1. Pd5AuIn4 (P4/mmm): DFT (r2SCAN) G 30.8 GPa, E 86.1 GPa, Poisson's ratio 0.40, volumetric mass density 11.5 g/cm3, K 140 GPa, universal elastic anisotropy (AU) 5.4
2. Ca5GaAl2 (I4/mcm): DFT (r2SCAN) magnetic polarization J 0.007 T, spin polarisation P(EF) 8 %
3. PdBi2 (Fm-3m): r²SCAN+rVV10 shortest Pd–Bi bond length 2.93 Å
4. AgV2(PO4)(P2O7) (C2/c): r²SCAN+U shortest P–O bond length 1.51 Å, shortest V–O bond length 1.91 Å, shortest Ag–O bond length 2.46 Å
5. Ag2Mg2TeO6 (C2/m): DFT (r2SCAN) me* at 4° from the ab-plane normal 0.42 m0, me*[010] 0.59 m0, electron effective mass at 4° from the a axis 0.66 m0
6. Sc6Cu5In (Cmmm): DFT (r2SCAN) small-sphere absorption in water over the 400–700 nm range 22 μm²/μm³, small-sphere absorption in water over the 700–1350 nm range 10 μm²/μm³
7. BiAlF6 (R-3): DFT (r2SCAN) me* 1.00 m0
8. Cs2VI5Cl (Cm): r²SCAN+U+rVV10 density of states at the Fermi level 0.31 per eV per atom
9. CsYS4 (P4/nbm): r²SCAN+rVV10 ⟨V_Bader⟩(Cs) 36.6 Å3, ⟨V_Bader⟩(Y) 14.2 Å3, ⟨V_Bader⟩(S) 25.0 Å3
10. BaCaZnSn (F-43m): DFT (r2SCAN) me* 0.17 m0
11. CuZn2Ta2O8 (C2/c): r²SCAN+U cell volume per atom 11.2 Å³ per atom
12. Cs3Te2OF10 (I4/mmm): hybrid DFT (HSE06) calculated direct gap Eg^dir 1.22 eV, calculated fundamental gap including spin–orbit effects 1.11 eV